TASK run on O interstitial near the interface of SiO₂ and Si₀.₅Ge₀.₅(001) strained to Si, d = 0.1 Å from interface 1 into Si₀.₅Ge₀.₅, q = 0: 2 Si neighbours, q = -2: 2 Si neighbours (remark: one site in one model; one charge is only metastable; its rebonding leaves an atom further out short of a bond; the same calculation in HSE06 missed its lab check) finished: 0/-1 CTL relative to the Si₀.₅Ge₀.₅ VBM = 3.19 eV, 0/-2 CTL relative to the Si₀.₅Ge₀.₅ VBM = 1.77 eV